| Formula | Space group | Theory | Remark | Result |
|---|---|---|---|---|
| tetragonal YLa₃O₄F₄ | No. 107 | DFT-PBEsol | - | hole mass (harmonic mean over directions) 2.361 m_e; shear modulus (Hill average) 43.27 GPa; Young's modulus (Hill average) 115.7 GPa; highest zone-centre vibration of the computed cell 553.4 cm⁻¹; energy of mixing from YOF and LaOF in the P4/nmm structure 15.33 meV/atom; Poisson's ratio (Hill average) 0.337 |
| monoclinic AuMgCsSeS | No. 12 | TASK | doubtful | hole mass (harmonic mean over directions) 0.608 m_e |
| trigonal ZrLiKF₆ | No. 149 | WC | doubtful | hole mass (harmonic mean over directions) 8.146 m_e |
| tetragonal HfSi₃C₄ | No. 115 | AK13 | - | hole mass (harmonic mean over directions) 0.818 m_e |
| rhombohedral Ca₂NaKBr₆ | No. 146 | DFT-PBEsol | - | hole mass (harmonic mean over directions) 0.996 m_e; shear modulus (Hill average) 8.14 GPa; Young's modulus (Hill average) 21.75 GPa; elastic constant C11 33.07 GPa; elastic constant C12 18.23 GPa |
| cubic Sn₃Si₅ | No. 215 | DFT (LDA) | - | hole mass (harmonic mean over directions) 0.178 m_e; shear modulus (Hill average) 47.16 GPa; Young's modulus (Hill average) 116.3 GPa; elastic constant C11 119.2 GPa; elastic constant C12 49.42 GPa |
| monoclinic Pt₂Si₂S₃O₃ | No. 8 | DFT-PBEsol | - | hole mass (harmonic mean over directions) 0.986 m_e |
| BeZnGe2As4 | I-4 | PBEsol+D3 | - | hole mass (harmonic mean over directions) 0.118 m_e |
| monoclinic C₂BiO₃ | No. 12 | r²SCAN+D3(BJ) | - | hole mass (harmonic mean over directions) 0.679 m_e |
| trigonal Sr₂SeH₂ | No. 164 | BEEF-vdW | - | hole mass (harmonic mean over directions) 0.615 m_e; shear modulus (Hill average) 24.26 GPa; Young's modulus (Hill average) 59.11 GPa; elastic constant C11 61.89 GPa; elastic constant C12 16.67 GPa |
| monoclinic Al₂PAs | No. 12 | DFT (LDA) | doubtful | hole mass (harmonic mean over directions) 0.264 m_e |
| Li2CuAsS4 | I-42m | SCAN+rVV10 | - | hole mass (harmonic mean over directions) 1.036 m_e |
| trigonal LaLi₂NaP₂ | No. 164 | DFT (LDA) | - | hole mass (harmonic mean over directions) 0.474 m_e; shear modulus (Hill average) 47.95 GPa; Young's modulus (Hill average) 113.2 GPa; elastic constant C11 131.8 GPa; elastic constant C12 28.30 GPa |
| tetragonal Al₂In₃P₅ | No. 119 | mBEEF | - | hole mass (harmonic mean over directions) 0.290 m_e |
| rhombohedral AlSc₃Mg₂O₈ | No. 166 | DFT-r2SCAN | doubtful | hole mass (harmonic mean over directions) 1.204 m_e |
| triclinic HgMgSi₂As₃P | No. 1 | MGGAC | - | hole mass (harmonic mean over directions) 0.360 m_e |
| tetragonal Ag₂MgSiSe₄ | No. 82 | DFT (LDA) | doubtful | hole mass (harmonic mean over directions) 0.417 m_e |
| trigonal Ag₂SrTe₂ | No. 164 | optB88-vdW | - | hole mass (harmonic mean over directions) 0.219 m_e |
| InGeO3 | P-31m | DFT-PBEsol | - | hole mass (harmonic mean over directions) 0.805 m_e; shear modulus (Hill average) 43.39 GPa; Young's modulus (Hill average) 114.8 GPa; elastic constant C11 207.0 GPa; elastic constant C12 84.60 GPa; elastic constant C13 67.77 GPa |
| Pb3GeSSe3 | Cm | GLLB-SC | doubtful | hole mass (harmonic mean over directions) 0.211 m_e |
| trigonal Al₆P₃As₂Sb | No. 156 | DFT-r2SCAN | - | hole mass (harmonic mean over directions) 0.292 m_e |
| monoclinic ZrMgLi₂Se₄ | No. 10 | DFT-r2SCAN | - | hole mass (harmonic mean over directions) 0.472 m_e |
| monoclinic BiScO₄ | No. 13 | DFT (LDA) | doubtful | hole mass (harmonic mean over directions) 2.152 m_e |
| YAgSSe | R-3m | DFT-PBEsol | - | hole mass (harmonic mean over directions) 0.903 m_e |
| Zn2ZrO4 | Imma | PBEsol+U | - | hole mass (harmonic mean over directions) 1.333 m_e |
| SrMgBeN2 | I4mm | SCAN+rVV10 | - | hole mass (harmonic mean over directions) 0.712 m_e |
| VRhGe | F-43m | DFT-PBEsol | - | hole mass (harmonic mean over directions) 0.450 m_e; shear modulus (Hill average) 62.00 GPa; Young's modulus (Hill average) 167.5 GPa; elastic constant C11 246.8 GPa; elastic constant C12 158.0 GPa |
| trigonal SnTi₂Ba₃O₉ | No. 164 | DFT-r2SCAN | doubtful | hole mass (harmonic mean over directions) 1.151 m_e |
| cubic GaSbO₄ | No. 216 | DFT-PBEsol | doubtful | hole mass (harmonic mean over directions) 2.535 m_e |
| monoclinic GaHg₂CuTe₂S₂ | No. 5 | DFT-HSE06 | - | hole mass (harmonic mean over directions) 0.222 m_e; energy of mixing from CuHg2GaTe4 and CuHg2GaS4 in the I-42m structure 23.94 meV/atom |
| orthorhombic PbNa₂Br₄ | No. 65 | DFT-PBEsol | - | hole mass (harmonic mean over directions) 1.282 m_e; shear modulus (Hill average) 7.55 GPa; Young's modulus (Hill average) 18.92 GPa; Poisson's ratio (Hill average) 0.254; longitudinal speed of sound in a polycrystal 2.284 km/s |
| tetragonal ZnAuAgCl₄ | No. 82 | DFT-PBEsol | - | hole mass (harmonic mean over directions) 2.131 m_e; highest zone-centre vibration of the computed cell 282.1 cm⁻¹ |